Calculations on NiVO<sub>4</sub> in C2/m, monoclinic with r2SCAN+DMFT at 600 K, paramagnetic yield a largest DMFT instantaneous on-site magnetic moment (z component) of 1.44 μ_B, a largest screened local moment along one axis from paramagnetic DMFT of 0.90 μ_B and an E<sub>g</sub> (DMFT, paramagnetic) of 0.0 eV. Calculations on GaAlP<sub>2</sub> in P-4m2, tetragonal with r2SCAN yield a bulk modulus K of 89 GPa. Calculations on CaMgFe<sub>4</sub> in F-43m, cubic with r2SCAN yield a cell volume per atom of 15.9 Å³/atom. With r2SCAN, we obtain for the (011) surface of B19 AuCd in Pmma a surface energy per unit area of 0.70 J/m². With r2SCAN, we obtain for palladium metaarsenate (PdAs<sub>2</sub>O<sub>6</sub>) in P-31m, trigonal a cell volume per atom of 10.6 Å³/atom. With r2SCAN, we obtain for NdNiGe<sub>2</sub> in Cmcm, orthorhombic a bulk modulus K of 106 GPa. Calculations on Pd2Ag5Au2 in P-1 with r2SCAN yield a volumetric mass density of 12.65 g cm⁻³, a formation energy ΔE<sub>cp</sub> relative to the most competing phases of 8 meV/atom, a cohesive energy (E<sub>coh</sub>) of 3.36 eV atom⁻¹ and a density of states at the Fermi energy of 0.27 per eV per atom. With HSE06, we obtain for sodium orthotellurate (Na<sub>6</sub>TeO<sub>6</sub>) in P2<sub>1</sub>/c, monoclinic a theoretical band gap of 4.13 eV. Calculations on SnVO4 in Cmmm (double counting: following, kelvin: 600) with PBEsol+DMFT at 600 K yield a magnetic-ion share of the DMFT DOS at the gap edge where that share is smaller (0 if gapless or if a wide band sets the gap) of 85 %. With r2SCAN, we obtain for a (111)-oriented ScCoGe<sub>3</sub> surface in Cmmm, orthorhombic (treated as non-magnetic) a vacuum work function of 4.25 eV. Calculations on bismuth indate (BiInO<sub>3</sub>) in Pna2<sub>1</sub>, orthorhombic with r2SCAN yield a bulk modulus K of 105 GPa. Calculations on the (100) surface of W2Al in P42/mnm with r2SCAN yield a surface energy per unit area of 2.85 J/m². Calculations on FeAlTiO<sub>5</sub> in C2/m, monoclinic with r2SCAN+U yield a bulk modulus K of 188 GPa. Calculations on a (520)-oriented Mg<sub>3</sub>Ru<sub>2</sub> surface in P4<sub>1</sub>32, cubic with r2SCAN yield a surface energy per unit area of 1.51 J/m². With r2SCAN, we obtain for Sr3Zr2O7 in I4/mmm a cell volume per atom of 14.9 Å³/atom. With r2SCAN+rVV10, we obtain for CdZnSeS in R3m, rhombohedral a bulk modulus K of 65 GPa.